DFT results

- hafnium chromium nitride (Hf$_2$CrN$_3$) (space group I4/mmm, no. 139), (001) surface, 19.7 Å film: r2SCAN+rVV10 net magnetic moment μ 0.49 Bohr magnetons per atom
- intermetallic Ti$_3$Mo$_2$Zn, (101)-oriented film, about 9 Å thick ({310} on the underlying cubic axes), with V for the outermost Ti: r2SCAN WF 3.63 eV
- Cd$_2$HgSSe$_2$(100) surface (space group I$\bar{4}$m2, no. 119), 8.5 Å film: PBEsol theoretical lowest direct band-gap energy E$_{dir}$ 0.967 eV
- indium bismuth sulfide (InBiS) (space group C2/m, no. 12), two-dimensional structure, 5 layers: HSE06+D3 theoretical band gap E$_g$ 1.29 eV
- In$_2$Ga$_2$PAs$_3$ (space group C2, no. 5), Si on the P site, 1 in 4: r2SCAN length of lattice vector a 13.04 Å, lattice parameter b 5.841 Å, c-axis length 5.838 Å, average distance from the dopant site to its 4 nearest neighbors 2.483 Å, per-atom volume change ΔV/V$_0$ 0.496 %
- Ag2Al2S2TeSe (space group P1): PBEsol formation enthalpy -0.58 eV atom⁻¹
- intermetallic Sr$_8$Ca(001) surface (space group I4/mmm, no. 139), 5.9 Å film: PET-OMat-S (machine-learned potential) surface energy γ 0.31 J m-2
- ZrGa2Al3 (space group C2/c), (001) surface, 15.6 Å film: PET-MAD-S 1.6 (machine-learned potential) surface energy γ 0.96 J m-2